First-principles data

r2SCAN predicts that InK3Si2O7 (space group P6_3/mmc) has a hole effective mass m_h* in the (001) plane of 1.4 m₀.
r2SCAN gives RuY2O6 (space group P2_1/c) an effective hole mass parallel to b of 5.0 m₀, a m*_h (17° off [10−1]) of 9.7 m₀ and a m*_h (13° off [101]) of 26 m₀.
r²SCAN+rVV10 predicts that C8H8ClN3S (space group P-1) has a valence-band hole effective mass at an angle of 26° to a of 5.0 m₀, a m*_h (9° off [1−10]) of 7.1 m₀ and a hole effective mass at 3° from the c axis of 24 m₀.
r²SCAN+rVV10 predicts that SrSnTe2 (space group R-3m) has a hole effective mass m_h* in the (001) plane of 0.39 m₀ and a hole effective mass along [001] of 0.48 m₀.